First-principles data

1. AlC2Nb [P3m1, #156]: DFT-PBEsol elastic tensor component C13 130.1 GPa, elastic tensor component C33 238.6 GPa, elastic tensor component C44 103.6 GPa, ħω_p (directional average) 2.597 eV, ab-plane unscreened plasma frequency 2.605 eV, intraband plasma energy for polarisation parallel to the c axis 2.583 eV
2. AgAl3 [R-3m, #166]: DFT-PBEsol elastic tensor component C13 77.88 GPa, elastic tensor component C33 139.1 GPa, elastic tensor component C44 40.53 GPa, Poisson's ratio (Voigt–Reuss–Hill average) 0.337, vL (polycrystal) 5.373 km s⁻¹, transverse sound velocity vt of the polycrystalline aggregate 2.666 km s⁻¹
3. TiRu2Ta [P4/mmm]: DFT-PBEsol elastic tensor component C13 217.3 GPa, elastic tensor component C33 329.5 GPa, elastic tensor component C44 92.89 GPa, ħω_p (directional average) 4.983 eV, ab-plane unscreened plasma frequency 4.918 eV, intraband plasma energy for polarisation parallel to the c axis 5.112 eV
4. scandium monoselenide [P6_3/mmc, #194]: DFT-r2SCAN elastic tensor component C13 72.64 GPa, elastic tensor component C33 157.3 GPa, elastic tensor component C44 75.93 GPa, Poisson's ratio (Voigt–Reuss–Hill average) 0.248, vL (polycrystal) 5.606 km s⁻¹, transverse sound velocity vt of the polycrystalline aggregate 3.245 km s⁻¹